Relaxed structures from a DFT study of these cases:
- an O vacancy with 2 N in place of 2 O beside it near the interface of amorphous HfO2 on amorphous In2O3
- an O vacancy near the interface of amorphous HfO2 on amorphous In2O3

They can include metastable forms and reference structures, such as a clean host or a free molecule. Learned potentials proposed many of the starting structures, and made any amorphous part.

A periodic cell (Hf40In52N2O155, charge +4, net moment 2 μB), relaxed in r2SCAN:
249
Lattice="11 0 0 0 11 0 0 0 26.2338" pbc="T T T"
O 10.926 9.49 0.005
Hf 5.338 5.492 0.065
Hf 7.75 8.277 0.238
O 5.878 9.531 0.24
O 10.895 4.519 0.331
O 9.53 7.25 0.327
In 9.784 0.211 0.523
O 1.099 0.808 0.516
O 3.732 6.581 0.502
O 7.702 0.879 0.613
O 2.662 3.687 0.922
In 1.618 5.679 0.851
In 5.731 0.394 1.337
In 0.715 2.848 1.317
O 2.817 9.637 1.266
In 4.453 8.347 1.448
O 3.768 1.293 1.508
O 8.706 9.517 1.669
O 9.902 1.913 1.804
In 7.962 2.848 1.885
O 5.503 4.784 1.913
O 6.632 7.608 1.927
In 10.646 8.447 1.956
O 1.3 7.239 2.311
In 2.186 0.191 2.509
O 6.102 2.123 2.51
In 4.215 3.135 2.55
O 0.897 4.688 2.785
O 8.222 4.677 3.042
O 0.26 10.208 3.13
O 1.304 1.942 3.244
O 5.66 10.224 3.236
In 6.482 6.003 3.303
O 4.3 7.518 3.423
In 7.48 9.075 3.355
In 10.126 5.431 3.543
O 9.622 7.504 3.611
In 2.454 6.495 3.833
In 10.264 1.334 3.865
O 8.262 1.932 3.909
O 3.445 4.524 4.044
In 6.4 0.944 4.492
O 4.364 1.987 4.499
In 1.545 3.593 4.543
O 2.767 10.565 4.514
O 10.378 3.446 4.793
O 6.933 7.525 4.767
In 4.326 9.088 4.881
O 7.999 10.393 4.883
In 0.907 9.632 5.082
In 8.19 3.656 5.152
O 6.329 4.949 5.16
O 2.354 8.053 5.339
O 1.217 5.606 5.467
O 9.158 5.554 5.649
In 8.944 7.597 5.631
O 10.749 0.45 5.683
In 4.757 3.689 5.665
In 3.331 0.913 6.085
O 6.745 2.417 6.06
O 5.203 10.754 6.18
O 1.95 2.588 6.327
O 10.515 8.809 6.438
In 5.974 6.49 6.581
In 9.035 10.454 6.674
In 10.747 4.821 6.815
O 4.693 8.1 6.792
O 4.135 5.253 7.04
In 2.567 6.684 6.965
O 7.836 8.482 7.2
O 4.34 2.409 7.348
In 0.46 1.564 7.418
O 9.986 3.064 7.619
O 2.069 10.864 7.558
In 5.943 9.567 7.806
In 6.208 1.665 7.949
O 1.522 4.964 8.123
O 7.58 0.074 8.163
O 10.306 0.06 8.344
In 3.048 3.633 8.397
O 6.769 6.07 8.422
O 9.701 5.842 8.538
O 1.56 7.589 8.496
In 0.578 9.364 8.512
In 8.236 7.462 9.034
O 7.175 3.038 9.087
O 1.662 2.132 9.19
O 4.927 0.582 9.367
In 9.16 3.731 9.423
In 2.859 0.351 9.578
In 0.536 6.085 9.579
O 6.459 8.844 9.631
O 9.809 8.791 9.643
In 6.248 4.718 9.855
In 8.868 10.975 9.889
O 4.366 3.8 10.097
O 1.625 9.885 10.347
O 9.614 1.855 10.624
O 10.771 4.4 10.656
In 0.714 2.55 11
O 3.61 7.163 11.045
In 5.034 1.923 11.15
O 7.961 4.291 11.203
O 8 7.266 11.154
In 5.631 7.838 11.176
O 0.6 6.978 11.438
O 3.09 1.331 11.496
O 5.816 5.787 11.617
In 9.806 8.194 11.711
O 6.809 1.09 11.795
In 2.125 8.437 11.754
O 8.944 10.175 11.839
O 2.01 4.155 11.941
In 3.805 5.208 11.901
In 8.35 2.56 12.298
In 7.825 5.792 12.641
In 0.243 5.223 12.775
O 0.645 1.539 12.876
O 4.614 3.367 12.94
In 7.18 10.37 13.004
O 5.927 8.704 13.066
O 0.39 9.071 13.17
In 2.732 2.448 13.306
O 9.895 3.721 13.356
O 9.598 6.767 13.354
In 10.342 10.835 13.401
O 3.196 8.748 13.503
O 8.905 1.24 13.833
O 7.152 3.194 14.075
O 4.075 5.895 14.081
O 1.423 3.783 14.436
O 6.814 5.779 14.404
O 3.448 0.881 14.487
O 0.913 6.377 14.453
O 9.026 9.409 14.473
Hf 10.909 2.504 14.627
Hf 5.409 4.173 14.709
Hf 4.703 7.955 14.714
In 2.211 10.141 14.7
Hf 10.594 7.888 14.882
O 6.745 10.986 14.977
O 0.566 0.47 15.253
Hf 7.583 1.849 15.456
Hf 2.445 5.518 15.459
O 3.527 3.817 15.834
O 6.508 8.058 15.829
O 4.152 9.646 15.776
O 5.643 2.405 15.919
O 1.154 8.728 15.86
Hf 4.68 0.598 16.031
O 9.509 1.923 16.105
O 9.155 4.945 16.077
O 3.388 7.205 16.217
Hf 7.909 9.499 16.215
Hf 7.621 6.249 16.253
O 9.181 7.689 16.41
O 5.802 5.15 16.515
O 0.596 2.736 16.734
O 9.659 10.219 17.145
O 1.786 5.178 17.322
N 6.742 0.115 17.407
Hf 0.101 0.627 17.361
O 3.374 1.173 17.366
O 7.694 2.936 17.438
Hf 9.63 3.572 17.373
Hf 2.487 3.217 17.574
Hf 2.372 8.34 17.596
O 1.463 10.226 18.019
Hf 6.202 4.032 18.07
O 0.524 7.537 18.174
O 7.467 5.699 18.274
O 7.674 8.732 18.268
N 7.331 0.421 18.468
O 4.371 3.307 18.501
O 3.865 9.398 18.55
Hf 9.759 8.582 18.61
O 9.939 1.771 18.77
O 1.446 1.683 18.917
O 10.597 4.465 18.858
Hf 5.962 9.57 19.113
Hf 2.919 0.184 19.258
O 2.869 6.89 19.302
Hf 1.034 5.951 19.375
O 2.157 4.026 19.579
O 4.959 0.225 19.733
O 5.579 7.749 19.819
O 9.936 10.074 19.847
O 9.212 7.099 19.877
Hf 0.262 2.961 20.102
O 6 4.533 20.078
Hf 8.744 0.718 20.194
Hf 7.22 6.476 20.185
Hf 4.036 3.58 20.451
O 7.11 1.94 20.696
O 0.59 7.522 20.845
O 3.468 1.721 20.871
O 6.95 10.196 20.923
Hf 3.996 7.001 20.988
O 2.043 10.496 20.993
O 9.613 2.415 21.17
O 0.298 4.969 21.203
O 8.374 5.194 21.362
Hf 5.63 0.795 21.534
O 3.381 5.085 21.695
O 5.711 6.367 21.805
O 1.063 2.511 21.949
Hf 7.337 3.597 21.907
Hf 9.903 6.637 21.867
O 7.887 7.672 21.956
Hf 1.02 9.107 22.03
O 9.105 0.166 22.143
O 5.278 2.943 22.146
O 2.903 7.946 22.322
Hf 2.466 1.039 22.663
O 10.084 8.614 22.724
O 4.234 10.872 22.673
Hf 8.033 9.575 22.801
Hf 1.221 4.428 23.021
O 0.687 0.226 23.13
Hf 10.188 1.663 23.074
O 6.752 0.273 23.436
O 8.245 2.673 23.383
O 0.426 6.365 23.395
Hf 4.456 4.41 23.517
O 6.559 4.665 23.514
Hf 6.778 6.73 23.524
O 2.942 2.852 23.622
O 6.193 8.748 23.657
O 10.716 3.542 23.939
O 8.967 6.315 23.925
O 1.288 8.889 24.046
O 4.748 6.353 24.246
O 2.585 5.204 24.3
Hf 2.743 7.254 24.36
Hf 5.055 10.252 24.46
O 2.942 0.442 24.724
Hf 10.474 7.847 24.773
O 8.573 9.034 24.771
O 9.375 1.004 24.86
Hf 7.426 1.708 24.99
O 3.626 8.93 25.113
In 9.361 4.652 25.195
O 4.86 3.792 25.411
O 5.428 1.087 25.465
O 6.886 6.608 25.67
Hf 1.868 10.055 25.744
In 3.466 2.204 25.767
O 1.255 7.227 25.76
O 7.846 3.503 26.06

A periodic cell (Hf40In52N2O155, charge +6), relaxed in HSE06:
249
Lattice="11 0 0 0 11 0 0 0 26.2338" pbc="T T T"
O 10.932 9.453 0.05
Hf 5.295 5.493 0.108
O 10.922 4.401 0.261
Hf 7.756 8.252 0.312
O 5.865 9.531 0.264
O 9.523 7.236 0.392
O 1.09 0.792 0.533
O 3.693 6.62 0.464
In 9.771 0.167 0.564
O 7.7 0.844 0.62
In 1.539 5.584 0.919
O 2.648 3.653 0.96
O 2.769 9.616 1.299
In 5.733 0.4 1.351
In 0.679 2.781 1.357
O 3.764 1.268 1.52
In 4.438 8.368 1.451
O 8.705 9.511 1.712
O 9.884 1.833 1.857
In 7.981 2.825 1.892
O 5.456 4.836 1.964
O 6.619 7.642 1.969
In 10.652 8.446 2.013
O 1.192 7.089 2.386
In 2.174 0.176 2.549
O 6.09 2.152 2.481
In 4.196 3.144 2.556
O 0.739 4.531 2.759
O 8.251 4.687 3.029
O 0.288 10.16 3.179
O 1.261 1.888 3.301
In 6.549 6.026 3.299
O 5.671 10.271 3.264
O 4.254 7.629 3.42
In 7.485 9.116 3.416
In 10.153 5.502 3.588
O 9.607 7.535 3.653
O 8.23 1.958 3.906
In 2.486 6.546 3.866
In 10.22 1.331 3.952
O 3.348 4.562 4.015
In 6.372 0.995 4.483
O 4.308 2.079 4.491
In 1.491 3.583 4.54
O 2.751 10.595 4.572
O 6.97 7.543 4.775
O 10.339 3.379 4.923
In 4.322 9.172 4.885
O 7.989 10.45 4.917
In 8.142 3.719 5.073
O 6.269 5.027 5.14
In 0.897 9.636 5.136
O 1.102 5.604 5.405
O 2.348 8.06 5.365
In 4.683 3.796 5.633
O 9.155 5.543 5.618
In 8.954 7.576 5.679
O 10.695 0.413 5.755
O 6.693 2.549 5.994
In 3.271 0.998 6.089
O 5.202 10.944 6.185
O 1.827 2.598 6.373
O 10.533 8.784 6.474
In 5.911 6.57 6.558
O 4.785 8.267 6.744
In 9.001 10.396 6.726
In 10.674 4.669 6.796
In 2.39 6.642 6.931
O 4.052 5.37 6.962
O 7.871 8.5 7.234
O 4.258 2.533 7.327
In 0.382 1.488 7.501
O 1.985 10.902 7.583
In 6.117 1.661 7.73
O 9.902 2.966 7.75
In 5.868 9.673 7.87
O 7.527 0.148 8.117
O 1.374 4.994 8.115
In 2.919 3.684 8.389
O 6.751 6.02 8.361
O 9.576 5.713 8.458
O 1.668 7.626 8.533
In 0.575 9.345 8.549
O 10.191 10.945 8.493
In 8.19 7.439 9.029
O 4.875 0.382 9.08
O 1.63 2.127 9.257
O 6.78 2.781 9.357
In 9.119 3.848 9.447
In 0.369 6.268 9.52
In 2.83 0.342 9.571
O 10.108 8.176 9.587
O 6.49 8.83 9.616
In 6.138 4.743 9.796
In 8.621 0.274 9.918
O 4.239 3.936 10.033
O 1.616 9.905 10.387
O 9.587 2.002 10.623
In 5.321 1.815 10.705
O 10.716 4.553 10.685
In 0.606 2.681 10.966
O 7.918 4.301 11.14
O 3.684 7.216 11.092
O 8.003 7.361 11.181
In 5.67 7.897 11.2
O 3.5 1.242 11.384
O 7.027 0.917 11.509
O 0.732 6.947 11.496
O 5.833 5.83 11.569
O 9.143 10.144 11.649
In 9.9 8.151 11.677
In 2.174 8.446 11.729
In 3.799 5.234 11.823
O 2.012 4.099 11.882
In 8.384 2.6 12.29
In 7.809 5.835 12.561
O 0.74 1.502 12.777
In 0.277 5.225 12.755
O 4.618 3.525 12.934
In 7.385 10.328 12.92
In 2.88 2.414 13.012
O 5.962 8.85 13.067
O 0.41 9.082 13.227
O 10.035 3.57 13.334
O 9.636 6.711 13.307
In 10.387 10.875 13.291
O 3.2 8.791 13.498
O 8.641 0.988 13.695
O 7.164 3.221 13.926
O 4.119 5.987 14.113
O 8.982 9.351 14.321
O 3.303 0.952 14.427
O 1.617 3.801 14.402
O 6.889 5.763 14.365
O 0.917 6.342 14.476
Hf 0.195 2.5 14.604
Hf 5.418 4.254 14.651
Hf 4.7 8.037 14.705
In 2.169 10.116 14.695
Hf 10.63 7.856 14.828
O 0.546 0.447 15.214
Hf 7.64 1.957 15.337
O 6.773 0.063 15.407
Hf 2.506 5.556 15.464
O 4.186 9.764 15.726
O 5.696 2.451 15.817
O 6.541 8.056 15.764
Hf 4.574 0.734 15.888
O 9.574 2.092 15.882
O 3.611 3.9 15.915
O 1.135 8.701 15.882
O 9.207 5.045 16.114
Hf 7.966 9.486 16.076
Hf 7.623 6.269 16.216
O 3.404 7.29 16.223
O 9.195 7.75 16.423
O 5.851 5.192 16.489
O 0.688 2.7 16.736
O 9.605 10.31 17.049
Hf 9.709 3.597 17.306
O 1.813 5.221 17.33
Hf 0.118 0.627 17.378
O 3.39 1.207 17.365
O 7.742 3.017 17.357
Hf 2.558 3.253 17.576
Hf 2.338 8.325 17.621
N 6.303 0.73 17.865
O 1.482 10.229 17.993
Hf 6.254 4.113 18.059
O 7.523 9.093 18.13
O 0.489 7.554 18.236
O 7.416 5.812 18.288
N 7.264 0.77 18.376
O 4.458 3.308 18.506
Hf 9.718 8.577 18.537
O 3.868 9.372 18.526
O 9.922 1.795 18.714
O 10.638 4.452 18.843
O 1.442 1.639 18.95
Hf 5.867 9.417 19.213
Hf 2.907 0.158 19.287
Hf 1.058 5.934 19.39
O 2.864 6.903 19.368
O 2.213 4 19.562
O 9.976 10.127 19.681
O 4.947 0.111 19.817
O 9.093 7.233 19.86
O 5.551 7.651 19.88
Hf 0.304 2.947 20.099
O 6.077 4.492 20.105
Hf 8.844 0.681 20.294
Hf 7.221 6.399 20.28
Hf 4.087 3.523 20.455
O 7.162 1.888 20.658
O 7.042 10.194 20.84
O 3.482 1.686 20.855
O 0.566 7.487 20.891
O 2.074 10.415 21.004
Hf 3.966 6.916 21.083
O 9.703 2.317 21.189
O 0.348 4.933 21.184
O 8.444 5.14 21.358
Hf 5.696 0.746 21.582
O 3.412 5.007 21.697
O 1.113 2.481 21.95
Hf 7.365 3.556 21.916
O 5.712 6.325 21.866
Hf 9.92 6.623 21.912
O 7.896 7.608 22.027
O 5.324 2.877 22.139
Hf 1.072 9.043 22.11
O 9.182 0.071 22.165
O 2.897 7.87 22.413
Hf 2.509 1.021 22.677
O 4.267 10.859 22.689
O 10.109 8.568 22.775
Hf 8.063 9.508 22.871
Hf 1.233 4.393 23.02
Hf 10.239 1.601 23.126
O 0.748 0.17 23.153
O 6.784 0.216 23.413
O 8.268 2.582 23.354
O 0.37 6.282 23.408
Hf 4.479 4.36 23.545
O 6.59 4.609 23.508
O 2.982 2.82 23.635
Hf 6.785 6.687 23.606
O 6.204 8.717 23.673
O 10.725 3.48 23.911
O 8.952 6.266 23.983
O 1.292 8.815 24.132
O 2.612 5.181 24.254
O 4.774 6.297 24.291
Hf 2.77 7.211 24.506
Hf 5.067 10.225 24.494
O 2.963 0.44 24.744
Hf 10.474 7.79 24.841
O 8.571 8.98 24.808
O 9.398 0.947 24.882
Hf 7.451 1.674 25.011
In 9.387 4.58 25.178
O 3.625 8.945 25.153
O 5.458 1.067 25.449
O 4.862 3.778 25.448
O 6.87 6.584 25.735
In 3.477 2.186 25.801
O 1.215 7.094 25.799
Hf 1.859 10.077 25.775
O 7.889 3.441 26.056

A periodic cell (Hf40In52N2O155, charge +5, net moment 1 μB), relaxed in HSE06:
249
Lattice="11 0 0 0 11 0 0 0 26.2338" pbc="T T T"
O 10.922 9.465 0.043
Hf 5.293 5.503 0.088
O 10.912 4.414 0.256
Hf 7.754 8.264 0.296
O 5.855 9.543 0.271
O 9.518 7.248 0.385
O 3.691 6.62 0.466
In 9.764 0.185 0.551
O 1.065 0.794 0.554
O 7.69 0.86 0.622
In 1.537 5.599 0.895
O 2.637 3.663 0.954
O 2.764 9.629 1.296
In 5.72 0.413 1.353
In 0.669 2.795 1.356
In 4.426 8.371 1.437
O 3.752 1.285 1.526
O 8.699 9.523 1.709
O 9.872 1.848 1.863
In 7.969 2.833 1.89
O 5.455 4.841 1.948
O 6.618 7.651 1.964
In 10.643 8.453 2.002
O 1.193 7.103 2.367
In 2.159 0.186 2.544
O 6.082 2.159 2.49
In 4.191 3.156 2.554
O 0.741 4.545 2.756
O 8.243 4.691 3.03
O 0.279 10.163 3.182
O 1.249 1.897 3.304
In 6.54 6.033 3.288
O 5.664 10.284 3.274
O 4.248 7.635 3.411
In 7.476 9.126 3.408
In 10.147 5.5 3.588
O 9.611 7.535 3.649
O 8.218 1.964 3.917
In 2.478 6.551 3.851
In 10.21 1.34 3.955
O 3.345 4.569 4.014
In 6.365 1.001 4.498
O 4.305 2.087 4.498
In 1.486 3.59 4.539
O 2.744 10.605 4.572
O 6.967 7.546 4.766
O 10.33 3.393 4.916
In 4.314 9.178 4.878
O 7.984 10.448 4.925
In 8.13 3.728 5.079
O 6.264 5.029 5.131
In 0.89 9.644 5.136
O 1.095 5.611 5.399
O 2.342 8.065 5.353
In 4.68 3.801 5.641
O 9.146 5.552 5.623
In 8.95 7.587 5.67
O 10.685 0.422 5.76
O 6.689 2.554 6.018
In 3.263 1.005 6.095
O 5.195 10.953 6.197
O 1.817 2.599 6.369
O 10.527 8.791 6.472
In 5.915 6.577 6.556
O 4.785 8.273 6.733
In 8.993 10.4 6.74
In 10.669 4.676 6.796
In 2.39 6.646 6.92
O 4.056 5.383 6.954
O 7.867 8.497 7.232
O 4.249 2.539 7.336
In 0.377 1.492 7.513
O 1.983 10.91 7.589
O 9.897 2.97 7.746
In 6.106 1.666 7.759
In 5.856 9.677 7.878
O 7.521 0.146 8.138
O 1.379 4.999 8.103
O 6.763 5.997 8.347
In 2.917 3.69 8.41
O 9.585 5.712 8.462
O 1.667 7.633 8.517
O 10.184 10.948 8.504
In 0.575 9.353 8.559
In 8.189 7.43 9.026
O 4.877 0.385 9.104
O 1.629 2.13 9.265
O 6.766 2.77 9.393
In 9.147 3.844 9.464
In 0.378 6.274 9.514
In 2.834 0.349 9.586
O 10.107 8.182 9.584
O 6.474 8.798 9.602
In 6.148 4.742 9.805
In 8.612 0.267 9.952
O 4.238 3.956 10.035
O 1.627 9.899 10.387
O 9.601 1.997 10.629
O 10.755 4.541 10.671
In 5.32 1.824 10.763
In 0.633 2.67 11.002
O 7.938 4.301 11.148
O 3.691 7.211 11.098
O 8.008 7.342 11.168
In 5.678 7.896 11.217
O 3.485 1.253 11.402
O 0.737 6.945 11.483
O 7.025 0.917 11.556
O 5.844 5.823 11.575
In 9.895 8.15 11.678
In 2.18 8.442 11.743
O 9.121 10.133 11.675
In 3.811 5.228 11.846
O 2.032 4.091 11.915
In 8.402 2.603 12.307
In 7.815 5.836 12.576
In 0.293 5.23 12.746
O 0.769 1.481 12.789
O 4.663 3.492 12.919
In 7.38 10.351 13.018
In 2.908 2.397 13.08
O 5.983 8.818 13.081
O 0.42 9.062 13.201
O 10.072 3.575 13.314
O 9.646 6.709 13.298
In 10.409 10.854 13.299
O 3.219 8.782 13.501
O 8.722 1.023 13.698
O 7.212 3.222 13.964
O 4.124 5.957 14.102
O 1.638 3.76 14.421
O 6.885 5.765 14.374
O 9.019 9.35 14.358
O 3.377 0.928 14.477
O 0.931 6.323 14.471
Hf 0.19 2.483 14.606
Hf 5.437 4.226 14.662
Hf 4.719 8.01 14.71
In 2.219 10.127 14.709
Hf 10.651 7.853 14.83
O 6.823 -0.001 15.237
O 0.573 0.439 15.217
Hf 7.645 1.92 15.362
Hf 2.516 5.536 15.469
O 4.192 9.713 15.747
O 5.691 2.415 15.775
O 6.548 8.041 15.787
O 9.588 2.059 15.9
O 3.629 3.893 15.922
O 1.165 8.7 15.863
Hf 4.648 0.673 15.976
O 9.212 5.017 16.094
Hf 7.987 9.455 16.121
Hf 7.64 6.249 16.233
O 3.419 7.256 16.226
O 9.222 7.721 16.393
O 5.878 5.148 16.503
O 0.691 2.695 16.734
O 9.623 10.29 17.072
O 7.739 2.976 17.332
Hf 9.7 3.579 17.303
O 1.812 5.197 17.326
Hf 0.128 0.624 17.371
O 3.413 1.196 17.399
Hf 2.561 3.24 17.58
Hf 2.363 8.324 17.618
N 6.313 0.367 17.715
O 1.476 10.222 18
Hf 6.273 4.065 18.075
O 0.511 7.541 18.213
O 7.628 8.902 18.17
O 7.464 5.751 18.291
N 7.239 0.581 18.381
O 4.452 3.32 18.512
Hf 9.733 8.574 18.568
O 3.857 9.379 18.551
O 9.922 1.783 18.704
O 10.632 4.445 18.833
O 1.434 1.639 18.942
Hf 5.927 9.508 19.166
Hf 2.91 0.156 19.291
O 2.868 6.892 19.341
Hf 1.055 5.931 19.377
O 2.199 3.997 19.565
O 9.948 10.115 19.724
O 5.576 7.697 19.828
O 4.921 0.107 19.868
O 9.148 7.182 19.88
Hf 0.281 2.942 20.088
O 6.075 4.505 20.109
Hf 8.773 0.693 20.223
Hf 7.219 6.436 20.246
Hf 4.075 3.541 20.456
O 7.115 1.906 20.651
O 3.452 1.71 20.864
O 0.577 7.502 20.878
O 7.021 10.189 20.897
Hf 3.989 6.971 21.036
O 2.058 10.442 21.019
O 9.645 2.349 21.152
O 0.334 4.943 21.179
O 8.419 5.167 21.37
Hf 5.681 0.756 21.594
O 3.426 5.051 21.679
O 5.718 6.371 21.838
O 1.062 2.482 21.949
Hf 7.348 3.574 21.896
Hf 9.911 6.634 21.891
O 7.899 7.634 22.011
O 9.144 0.109 22.132
O 5.302 2.897 22.148
Hf 1.06 9.057 22.093
O 2.901 7.896 22.388
Hf 2.478 1.034 22.673
O 4.247 10.888 22.718
O 10.101 8.587 22.765
Hf 8.057 9.537 22.844
Hf 1.214 4.404 23.012
Hf 10.204 1.619 23.084
O 0.714 0.189 23.154
O 6.774 0.231 23.439
O 8.24 2.606 23.354
O 0.377 6.308 23.4
Hf 4.461 4.383 23.527
O 6.57 4.638 23.493
O 2.95 2.847 23.615
Hf 6.783 6.706 23.58
O 6.198 8.732 23.675
O 10.697 3.505 23.895
O 8.95 6.285 23.978
O 1.286 8.835 24.117
O 2.598 5.198 24.248
O 4.763 6.319 24.277
Hf 2.757 7.228 24.465
Hf 5.065 10.232 24.495
O 2.923 0.469 24.755
Hf 10.465 7.805 24.823
O 8.568 8.995 24.802
O 9.383 0.97 24.872
Hf 7.439 1.686 25.004
In 9.37 4.592 25.169
O 3.613 8.955 25.15
O 4.848 3.791 25.432
O 5.439 1.079 25.462
O 6.863 6.601 25.721
In 3.47 2.204 25.794
O 1.214 7.12 25.785
Hf 1.848 10.083 25.768
O 7.872 3.46 26.058

A periodic cell (Hf40In52N2O155, charge +4), relaxed in HSE06:
249
Lattice="11 0 0 0 11 0 0 0 26.2338" pbc="T T T"
O 10.839 9.516 0.042
Hf 7.667 8.189 0.221
O 5.832 9.49 0.186
Hf 5.536 5.523 0.337
O 9.479 7.206 0.276
O 10.971 4.572 0.421
In 9.802 0.259 0.632
O 1.045 0.818 0.572
In 1.789 5.705 0.579
O 3.869 6.477 0.635
O 7.711 0.87 0.683
O 2.683 3.66 0.97
O 2.841 9.65 1.202
In 5.724 0.319 1.366
In 0.746 2.9 1.4
In 4.425 8.316 1.54
O 3.79 1.282 1.606
O 6.461 7.19 1.645
O 8.608 9.356 1.702
O 9.861 1.982 1.934
In 10.669 8.32 1.913
In 7.902 2.895 2.031
O 5.676 4.528 2.068
O 1.427 7.206 2.084
In 2.123 0.152 2.485
O 6.18 1.893 2.693
In 4.286 3.028 2.68
O 1.027 4.719 2.912
O 8.3 4.764 2.906
O 5.472 9.927 3.028
O 0.227 10.137 3.052
O 1.319 1.933 3.276
In 7.393 9.186 3.329
In 6.543 5.894 3.416
In 10.158 5.301 3.548
O 4.254 7.392 3.464
In 2.369 6.426 3.732
O 10.037 7.397 3.728
In 10.272 1.529 3.963
O 3.585 4.411 4.129
O 8.267 2.153 4.224
O 7.147 7.547 4.467
O 2.674 10.582 4.519
In 1.69 3.554 4.595
In 6.433 1.026 4.711
O 4.48 1.954 4.702
In 4.205 9.014 4.817
O 10.542 3.485 4.894
O 7.869 10.469 4.895
In 0.794 9.58 4.99
O 2.239 8.061 5.242
O 6.461 4.939 5.388
O 1.478 5.562 5.541
In 8.951 7.529 5.551
O 10.69 0.485 5.684
In 8.297 3.617 5.698
O 9.251 5.51 5.678
In 4.848 3.661 5.835
In 3.31 0.82 6.148
O 5.113 10.566 6.085
O 1.947 2.523 6.401
O 10.341 8.894 6.409
O 6.784 2.345 6.481
In 8.997 10.55 6.635
O 4.629 7.865 6.659
In 10.912 4.878 6.763
In 2.72 6.741 6.894
In 6.047 6.318 7.035
O 7.584 7.867 7.11
O 4.19 5.164 7.171
In 0.407 1.569 7.458
O 4.303 2.266 7.531
O 9.804 3.174 7.519
O 1.951 10.866 7.601
In 5.716 9.373 7.817
O 7.471 10.774 8.099
In 6.081 1.419 8.234
O 1.496 4.906 8.152
O 10.2 0.104 8.362
In 3.027 3.613 8.44
O 1.596 7.633 8.371
O 7.203 5.163 8.508
O 9.884 6.005 8.465
In 0.524 9.378 8.479
In 8.216 7.277 9.013
O 4.802 10.876 9.074
In 9.118 4.133 9.247
O 6.06 7.818 9.162
O 1.631 2.088 9.268
O 9.729 8.741 9.506
In 2.833 0.304 9.591
In 0.702 6.155 9.553
In 8.745 10.874 9.921
O 4.094 4.283 10.036
O 6.484 2.246 10.132
In 6.109 4.366 10.12
O 9.507 1.946 10.445
O 1.556 9.866 10.374
O 10.717 4.536 10.6
In 0.544 2.67 10.912
O 8.049 4.469 11.047
O 6.877 10.331 10.993
O 8.001 7.426 11.148
O 3.643 7.257 11.171
In 5.681 7.821 11.167
In 5.538 0.847 11.433
O 0.731 7.029 11.422
O 3.532 1.098 11.454
In 9.958 8.171 11.552
O 5.848 5.757 11.698
In 2.215 8.546 11.836
O 9.366 10.134 11.831
O 1.944 4.159 11.894
In 3.759 5.278 11.888
In 8.612 2.826 12.116
In 7.812 5.925 12.616
O 0.746 1.648 12.776
In 0.332 5.295 12.778
In 2.778 2.423 13.048
O 4.45 3.58 13.044
In 7.52 9.851 12.965
O 6.053 8.406 13.178
O 9.664 6.885 13.264
O 0.589 9.133 13.292
In 10.542 10.907 13.344
O 9.98 3.859 13.355
O 6.424 0.589 13.464
O 9.115 1.373 13.516
O 7.149 3.378 13.635
O 3.345 8.844 13.569
O 4.123 6.026 14.198
O 6.912 5.867 14.429
O 3.269 0.966 14.457
O 1.459 3.831 14.475
O 0.974 6.433 14.457
O 9.056 9.566 14.527
Hf 5.465 4.317 14.622
Hf 10.94 2.572 14.661
In 2.248 10.15 14.748
Hf 7.506 1.789 14.761
Hf 10.689 7.926 14.847
Hf 4.767 8.021 14.821
O 0.528 0.527 15.239
Hf 2.498 5.517 15.48
O 5.798 2.511 15.678
Hf 4.59 0.859 15.918
O 9.222 2.043 15.915
O 3.563 3.861 15.939
O 1.206 8.777 15.913
O 4.204 9.816 15.85
O 6.606 8.147 16.031
N 6.925 0.119 16.099
O 9.016 4.833 16.232
Hf 7.625 6.237 16.299
O 3.416 7.271 16.309
O 9.248 7.616 16.303
O 5.862 5.126 16.496
Hf 8.213 9.387 16.476
O 0.507 2.677 16.743
N 6.273 10.792 17.089
O 1.733 5.196 17.32
O 9.978 10.103 17.338
Hf 0.253 0.636 17.402
O 3.397 1.282 17.385
Hf 9.427 3.384 17.456
Hf 2.486 3.275 17.608
Hf 2.352 8.357 17.635
O 7.617 2.891 18.061
O 0.551 7.542 18.118
O 1.633 10.293 18.055
Hf 6.17 4.13 18.18
O 7.333 5.846 18.34
O 4.32 3.451 18.585
O 8.056 9.234 18.559
O 9.969 1.615 18.827
O 10.57 4.37 18.824
O 1.488 1.734 18.931
Hf 10.072 8.659 19.054
O 3.716 9.276 19.092
Hf 6.18 9.743 19.083
Hf 0.978 5.879 19.3
O 2.824 6.808 19.268
Hf 2.992 0.297 19.361
O 5.795 7.912 19.481
O 2.112 4.078 19.603
O 5.068 0.325 19.688
O 9.072 7.177 19.927
Hf 0.291 2.971 20.129
O 5.984 4.573 20.218
Hf 7.113 6.493 20.259
O 10.293 10.166 20.31
Hf 8.853 0.737 20.459
Hf 4.008 3.718 20.578
O 0.375 7.74 20.628
Hf 3.931 7.752 20.565
O 7.202 1.953 20.769
O 3.53 1.797 20.884
O 7.108 10.346 20.851
O 2.005 10.731 21.036
O 0.238 5.056 21.157
O 9.702 2.401 21.271
O 8.367 5.208 21.365
O 5.354 6.74 21.536
Hf 5.62 0.917 21.581
Hf 7.298 3.654 21.943
Hf 9.851 6.648 21.879
Hf 0.786 9.357 21.911
O 1.157 2.651 21.967
O 3.148 4.864 21.965
O 7.741 7.662 22.027
O 2.688 8.192 22.05
O 5.265 2.923 22.215
O 9.079 0.237 22.367
Hf 2.469 1.135 22.73
O 9.94 8.639 22.703
O 4.217 10.955 22.664
Hf 7.959 9.604 22.889
Hf 1.252 4.533 22.999
O 0.662 0.407 23.177
Hf 10.186 1.805 23.246
O 0.626 6.558 23.18
O 6.344 4.868 23.274
Hf 6.357 6.894 23.404
O 6.695 0.37 23.474
O 8.187 2.801 23.481
O 6.061 8.915 23.559
Hf 4.325 4.455 23.679
O 2.94 2.846 23.827
O 9.234 6.308 23.934
O 1.12 9.062 23.925
O 10.728 3.659 23.98
O 4.468 6.498 24.019
Hf 2.543 7.356 24.018
O 2.426 5.266 24.505
Hf 4.942 10.337 24.512
Hf 10.418 7.92 24.73
O 2.956 0.439 24.802
O 8.489 9.053 24.789
O 3.497 8.938 24.93
O 9.379 1.135 24.991
Hf 7.421 1.776 25.088
In 9.404 4.749 25.333
O 6.819 6.624 25.41
O 4.922 3.923 25.53
O 5.421 1.142 25.563
O 1.253 7.399 25.642
Hf 1.815 10.001 25.722
In 3.498 2.228 25.869
O 7.854 3.57 26.155
